Computed values

Compound & Symmetry & System & Theory & Remark & Substitution energy [eV] \\
\hline
CsCl-type RuSi & Pm-3m & Ag incorporated on the Ru sublattice (AgRu), on 1 of 16 sublattice sites & r2SCAN+rVV10 & - & 4.2 \\
NaAuO$_{2}$ & P2$_{1}$/m & K incorporated on the Na sublattice (KNa), on 1 of 8 sublattice sites & rev-vdW-DF2 & doubtful: it includes the strain energy of another functional's geometry & 0.0 \\
Li$_{2}$ScMnSe$_{4}$ & P2/m & Bi incorporated on the Se sublattice (BiSe) (next to 3 Li, 2 Mn and 1 Sc), on 1 of 16 sublattice sites & BEEF-vdW & doubtful: it includes the strain energy of another functional's geometry & 2.1 \\
cinnabar-type HgSe & - & Pt incorporated on the Hg sublattice (PtHg), on 1 of 12 sublattice sites & DFT-r2SCAN & doubtful: it includes the strain energy of another functional's geometry & 0.9 \\
hexagonal Sb$_{2}$Te & - & In incorporated on the Sb sublattice (InSb) (site 2 of 3), on 1 of 24 sublattice sites & rVV10 & - & -0.3 \\
KHgC$_{2}$N$_{2}$I & Cmcm & Al incorporated on the Hg sublattice (AlHg), on 1 of 6 sublattice sites & DFT-r2SCAN & - & 0.0 \\
rock-salt ScP & Fm-3m & Te incorporated on the P sublattice (TeP), on 1 of 27 sublattice sites & DFT-PBEsol & - & 0.5 \\
M-type LuTaO4 & C2/c & S substituting for O (3-fold site), 1 in 16 & MACE-MPA-0 (machine-learned potential) & - & 4.6 \\